First-principles data

1. Dy3Cu4Si4 (space group Immm): r2SCAN volume 16.6 Å³ per atom
2. C26H20N4O18Tb2 (space group P-1): r2SCAN+rVV10 hole mass (at 9° from [011]) 19 m_e, hole mass (at 5° from [110]) 43 m_e